Calculated properties

When monoclinic Ge₈Sn₄SeSTe₁₀ (Cm) is calculated with DFT-PBEsol, the energy of mixing from Ge4Sn2SeTe5 and Ge4Sn2STe5 in the P3m1 structure is 0.450 meV/atom.